According to BEEF-vdW, SnGeSe<sub>4</sub> [C2/m, #12] (under biaxial strain of +0.75% in the (100) plane) (remark: without LO-TO splitting) has a highest optical phonon frequency at Γ of 254 cm^-1.